Calculated properties

harmonic transition-state theory on optB88-vdW//rev-vdW-DF2 run on step Al(N(CH3)2)L* → AlL* + N(CH3)2* (L = N,N'-dimethylacetamidinate) on Al/Rh-terminated RhAl(110), Me-amd: N,N'-dimethylacetamidinate (remark: the same calculation in rev-vdW-DF2 missed its lab check on barriers) finished: decadic logarithm of the forward rate coefficient in s⁻¹ at 200 °C = 3.6, decadic logarithm of the forward rate coefficient in s⁻¹ at 300 °C = 5.2, decadic logarithm of the forward rate coefficient in s⁻¹ at 400 °C = 6.4, log10 k_b (s⁻¹ per site, unit coverages) at 300 °C = 9.1
harmonic transition-state theory on r2SCAN+rVV10//rev-vdW-DF2 run on dissociation of Si(CH3)(OC(CF3)(CHC(CF3)(O)))* into SiOC(CF3)(CHC(CF3)(O))* and CH3* on the Ir(111) surface (remark: the same calculation in rev-vdW-DF2 missed its lab check on barriers) finished: decadic logarithm of the forward rate coefficient in s⁻¹ at 200 °C = -0.1, decadic logarithm of the forward rate coefficient in s⁻¹ at 300 °C = 2.3, decadic logarithm of the forward rate coefficient in s⁻¹ at 400 °C = 4.0, log10 k_b (s⁻¹ per site, unit coverages) at 300 °C = 7.7
harmonic transition-state theory on rev-vdW-DF2 run on decomposition of adsorbed Mo(CH3)Cl to adsorbed MoCl and adsorbed CH3 on the Mo(321) surface (remark: this method missed its lab check on barriers) finished: decadic logarithm of the forward rate coefficient in s⁻¹ at 200 °C = 10.7, decadic logarithm of the forward rate coefficient in s⁻¹ at 300 °C = 11.1, decadic logarithm of the forward rate coefficient in s⁻¹ at 400 °C = 11.4, log10 k_b (s⁻¹ per site, unit coverages) at 300 °C = 7.4
harmonic transition-state theory on rev-vdW-DF2 run on CCCCC* dissociation to CCCC* and C* over Si-terminated tetragonal MoSi2 (112) (remark: this method missed its lab check on barriers; the surface itself rearranges) finished: decadic logarithm of the forward rate coefficient in s⁻¹ at 200 °C = -6.3, decadic logarithm of the forward rate coefficient in s⁻¹ at 300 °C = -2.8, decadic logarithm of the forward rate coefficient in s⁻¹ at 400 °C = -0.3, log10 k_b (s⁻¹ per site, unit coverages) at 300 °C = 4.8
harmonic transition-state theory on rev-vdW-DF2 run on Hacac* → acac* + H* on the Ru(0001) surface, Hacac: acetylacetone (enol), acac: acetylacetonate (remark: this method missed its lab check on barriers) finished: decadic logarithm of the forward rate coefficient in s⁻¹ at 200 °C = 8.2, decadic logarithm of the forward rate coefficient in s⁻¹ at 300 °C = 9.1, decadic logarithm of the forward rate coefficient in s⁻¹ at 400 °C = 9.7, log10 k_b (s⁻¹ per site, unit coverages) at 300 °C = 3.2, log10 of the probability of reaction per surface impingement from the gas at 300 °C = 0.0
harmonic transition-state theory on r2SCAN+rVV10//rev-vdW-DF2 run on reaction MoBr* + H* → Mo* + HBr* on Mo/N-terminated β-Mo2N(001) (remark: the same calculation in rev-vdW-DF2 missed its lab check on barriers; the program warned about an electronic state; probably too high; no saddle, and the path may rise further) finished: log10 k_fwd (s⁻¹ per site, unit coverages) at 200 °C = -14.8, log10 k_fwd (s⁻¹ per site, unit coverages) at 300 °C = -9.7, log10 k_fwd (s⁻¹ per site, unit coverages) at 400 °C = -6.1, log10 k_b (s⁻¹ per site, unit coverages) at 300 °C = 13.1
harmonic transition-state theory on r2SCAN+rVV10//rev-vdW-DF2 run on decomposition of adsorbed SiH3SiH2 to adsorbed SiH3 and adsorbed SiH2 on the W(110) surface (remark: the same calculation in rev-vdW-DF2 missed its lab check on barriers; an adsorbate has partly split; the path may rise further; the barrier may be far too high, as the path may not begin at the reactant's lowest pose; only an estimate, as no saddle converged; further bonds break past the saddle) finished: decadic logarithm of the forward rate coefficient in s⁻¹ at 200 °C = -12.4, decadic logarithm of the forward rate coefficient in s⁻¹ at 300 °C = -7.8, decadic logarithm of the forward rate coefficient in s⁻¹ at 400 °C = -4.6
harmonic transition-state theory on rev-vdW-DF2 run on elementary step CH2OH* → CHOH* + H* over the silicon-terminated (021) facet of C49-phase TiSi2 (axis convention a < c < b) (remark: this method missed its lab check on barriers) finished: decadic logarithm of the forward rate coefficient in s⁻¹ at 200 °C = 3.5, decadic logarithm of the forward rate coefficient in s⁻¹ at 300 °C = 5.1, decadic logarithm of the forward rate coefficient in s⁻¹ at 400 °C = 6.3, log10 k_b (s⁻¹ per site, unit coverages) at 300 °C = 9.5
harmonic transition-state theory on r2SCAN+rVV10//rev-vdW-DF2 run on MoCl5* + SiCl3* -> MoCl4* + SiCl4* on Si-terminated Mo3Si (110) (remark: the same calculation in rev-vdW-DF2 missed its lab check on barriers) finished: log10 k_fwd (s⁻¹ per site, unit coverages) at 200 °C = 4.0, log10 k_fwd (s⁻¹ per site, unit coverages) at 300 °C = 5.4, log10 k_fwd (s⁻¹ per site, unit coverages) at 400 °C = 6.5
harmonic transition-state theory on optB88-vdW//rev-vdW-DF2 run on the reaction Al(CH3CH(CH2)CH3)(Cp)* → Al(Cp)* + CH3CH(CH2)CH3* on Al/Ir-terminated IrAl(110) (remark: the same calculation in rev-vdW-DF2 missed its lab check on barriers; no saddle, as the path falls straight to the products) finished: decadic logarithm of the forward rate coefficient in s⁻¹ at 200 °C = 2.0, decadic logarithm of the forward rate coefficient in s⁻¹ at 300 °C = 4.1, decadic logarithm of the forward rate coefficient in s⁻¹ at 400 °C = 5.5, log10 k_b (s⁻¹ per site, unit coverages) at 300 °C = 4.1
harmonic transition-state theory on r2SCAN+rVV10//rev-vdW-DF2 run on cyclo[CH2CH2CH2CH2CH2CH2]* -> cyclo[CH2CH2CH2CH2CH2CH]* + H* on Al-terminated Al3Ti(110) (remark: the same calculation in rev-vdW-DF2 missed its lab check on barriers) finished: decadic logarithm of the forward rate coefficient in s⁻¹ at 200 °C = -3.9, decadic logarithm of the forward rate coefficient in s⁻¹ at 300 °C = -1.1, decadic logarithm of the forward rate coefficient in s⁻¹ at 400 °C = 1.0, log10 k_b (s⁻¹ per site, unit coverages) at 300 °C = 4.1, log10 of the probability of reaction per surface impingement from the gas at 300 °C = -13.1
harmonic transition-state theory on r2SCAN+rVV10//rev-vdW-DF2 run on reaction Al(CH3)3* → Al(CH3)2* + CH3* on Al/Ni-terminated NiAl(110) precovered with 3.7 (Cp) per nm², 1.64 nm² of surface per periodic cell (remark: the same calculation in rev-vdW-DF2 missed its lab check on clean surfaces' barriers; it may split as it lands; the barrier may be too high, as the path starts above the reactants' lowest state; the saddle has no imaginary mode on a rigid slab; the saddle is mainly another motion than the bond's breaking; may be too fast, as any rise to the separated fragments isn't counted) finished: decadic logarithm of the forward rate coefficient in s⁻¹ at 200 °C = -4.2, decadic logarithm of the forward rate coefficient in s⁻¹ at 300 °C = -1.7, decadic logarithm of the forward rate coefficient in s⁻¹ at 400 °C = 0.0
harmonic transition-state theory on optB88-vdW//rev-vdW-DF2 run on surface reaction NH3(ads) + I(ads) → NH2(ads) + HI(ads) on γ-TiAl(110), Al-terminated (remark: the same calculation in rev-vdW-DF2 missed its lab check on barriers; a lower minimum lies just before the saddle; only an estimate, as no saddle converged) finished: log10 k_fwd (s⁻¹ per site, unit coverages) at 200 °C = -2.3, log10 k_fwd (s⁻¹ per site, unit coverages) at 300 °C = 0.5, log10 k_fwd (s⁻¹ per site, unit coverages) at 400 °C = 2.5
harmonic transition-state theory on RPBE//rev-vdW-DF2 run on surface reaction CN(ads) → C(ads) + N(ads) on Rh(111) with 6.0 preadsorbed N atoms per nm², 1.01 nm² of surface per periodic cell (remark: the layer has a lower arrangement that the search missed) finished: decadic logarithm of the forward rate coefficient in s⁻¹ at 200 °C = -13.1, decadic logarithm of the forward rate coefficient in s⁻¹ at 300 °C = -8.7, decadic logarithm of the forward rate coefficient in s⁻¹ at 400 °C = -5.7
harmonic transition-state theory on RPBE//rev-vdW-DF2 run on reaction Ti(CH3)2Cp2* → Ti(cyclo[CCHCHCHCH])(CH3)2(Cp)* + H* on Si-terminated TiSi(210) (axes b < c < a) (remark: the reactant is unbound in this method, so this means little) finished: decadic logarithm of the forward rate coefficient in s⁻¹ at 200 °C = -0.4, decadic logarithm of the forward rate coefficient in s⁻¹ at 300 °C = 1.9, decadic logarithm of the forward rate coefficient in s⁻¹ at 400 °C = 3.5
harmonic transition-state theory on r2SCAN+rVV10//rev-vdW-DF2 run on CH2NCH* → CH2NC* + H* on the N-terminated ε-TaN(10-11) surface (remark: the same calculation in rev-vdW-DF2 missed its lab check on barriers; the barrier may be too low, as DFT didn't follow the whole path) finished: decadic logarithm of the forward rate coefficient in s⁻¹ at 200 °C = 0.2, decadic logarithm of the forward rate coefficient in s⁻¹ at 300 °C = 2.5, decadic logarithm of the forward rate coefficient in s⁻¹ at 400 °C = 4.1, log10 k_b (s⁻¹ per site, unit coverages) at 300 °C = 4.4
harmonic transition-state theory on rev-vdW-DF2 run on reaction CuI* + BH2* → Cu* + BH2I* on Cu(111) (remark: this method missed its lab check on barriers; no saddle was found on the path; a reactant or product has no intact minimum) finished: log10 k_fwd (s⁻¹ per site, unit coverages) at 200 °C = 10.2, log10 k_fwd (s⁻¹ per site, unit coverages) at 300 °C = 10.7, log10 k_fwd (s⁻¹ per site, unit coverages) at 400 °C = 11.1